YV2Ga2 [I4/mmm, No. 139]
functional: DFT-HSE06
compression modulus: 117 GPa

A15 Mo3Ga [Pm-3n, No. 223]
functional: PET-OMAD-S (machine-learned potential)
compression modulus: 231 GPa